First-principles data

1. monoclinic InNbO₄(010)/hexagonal AlN(112̄0): r²SCAN+rVV10 work of separation 3.11 J/m², shortest distance across 1.79 Å, interface dipole 0.224 eV
2. CaI2 on WS2: HSE06 with r²SCAN's spin-orbit shift calculated lower sheet's gap 2.04 eV, calculated upper sheet's gap 4.65 eV
3. tetragonal Sn(110)/trigonal CaMg₂As₂(101̄1): r²SCAN+rVV10 with HSE06 band edges (remark: this method failed a lab check: a barrier's change between two metals on one substrate) electron barrier 1.27 eV, hole barrier 0.569 eV
4. ZrSeS on PtSe2: r²SCAN+rVV10 with HSE06 band edges electron barrier from the lower sheet into the upper -0.704 eV
5. Cu₂Sc [I4/mmm, No. 139]: r²SCAN bulk modulus 112 GPa
6. tetragonal FePt(101)/hexagonal Nb₅N₆(0001): r²SCAN+rVV10 work of separation 2.92 J/m², shortest distance across 2.71 Å, contact potential 1.30 eV
7. I41/a CaZnF4(112) on Fd-3m Si(111), fit 2: r²SCAN+rVV10 shortest distance across 1.67 Å
8. tetragonal double perovskite barium yttrium tantalate: r²SCAN work of adhesion to Al(001) by r2SCAN 1.12 J/m²
9. P-62m TaN(10-11) on Pa-3 SrN2O6(100): r²SCAN+rVV10 (remark: this method failed a lab check: work of separation) work of separation 2.85 J/m²
10. tetragonal AuI(001)/cuprite Cu₂O(111): r²SCAN+rVV10 work of separation 0.433 J/m², shortest distance across 2.59 Å, interface dipole -0.699 eV
11. P4/nmm PrSF(001) on Cmcm Ta3N5(001): r²SCAN+rVV10 work of separation 0.752 J/m², shortest distance across 2.56 Å, interface dipole 0.370 eV
12. tetragonal ZrS(001)/rhombohedral SrCN₂(011̄2), lattice match 2: r²SCAN+rVV10 with HSE06 band edges (remark: this method failed a lab check: a barrier's change between two metals on one substrate) electron barrier 1.61 eV, hole barrier 2.80 eV
13. fcc Cu(111)/tetragonal ZnCN₂(110): r²SCAN+rVV10 with HSE06 band edges (remark: this method failed a lab check: a barrier's change between two metals on one substrate) electron barrier 2.89 eV, hole barrier 2.03 eV
14. bcc Li(100)/1T-PtTe₂(0001): r²SCAN+rVV10 work of separation 1.31 J/m², shortest distance across 2.56 Å, contact potential -1.50 eV
15. Pnma ScAlO3(001) on P-3m1 Hf2N2S(01-11): r²SCAN+rVV10 with HSE06 band edges valence offset (film less substrate) -2.51 eV, conduction offset (film less substrate) 2.28 eV
16. I4/mmm Na2HgO2(001) on P63/mmc MoSe2(0001): r²SCAN+rVV10 with HSE06 band edges valence offset (film less substrate) 0.255 eV, conduction offset (film less substrate) 1.64 eV